Computed values

Within MACE-MPA-0 (machine-learned potential), PtNiSi2 (space group Pmc21) (-1% uniaxial strain along [010]) is found to have a strain energy per atom of 0.615 meV atom⁻¹ and a tension-positive uniaxial stress of -1.448 GPa.